DFT results

According to r2SCAN+SOC, a (001)-oriented surface of YIrGa (No. 62) (3.8 Å thick) (remark: doubtful) has a DOS within ~0.2 eV of E$_{F}$ of 0.505 states/eV per atom.

According to r2SCAN+rVV10, a (110)-oriented surface of RhPdZnGa (No. 99) (6.4 Å thick) has a DOS within ~0.2 eV of E$_{F}$ of 0.343 states/eV per atom.

According to TM, YRh$_{2}$B$_{2}$C (No. 139) has a DOS within ~0.2 eV of E$_{F}$ of 0.342 states/eV per atom.

At the vdW-DF3-opt1 level, a (100)-oriented surface of BaRh$_{2}$GeP (No. 107) (6.0 Å thick) shows a DOS within ~0.2 eV of E$_{F}$ of 0.536 states/eV per atom.

At the BEEF-vdW level, Sc2InSe (P63/mmc) shows a DOS within ~0.2 eV of E$_{F}$ of 0.632 states/eV per atom.

At the DFT-r2SCAN level, a (101)-oriented surface of Ta$_{3}$B$_{2}$ (No. 127) (4.3 Å thick) shows a DOS within ~0.2 eV of E$_{F}$ of 0.618 states/eV per atom.

According to r2SCAN+rVV10, Co$_{2}$ZnSn$_{4}$ (No. 166) has a DOS within ~0.2 eV of E$_{F}$ of 0.456 states/eV per atom.

At the WC level, NbCr (Pm-3m) shows a DOS within ~0.2 eV of E$_{F}$ of 0.853 states/eV per atom and an avg. Fermi velocity v$_{F}$ of 5.532 10⁵ m/s.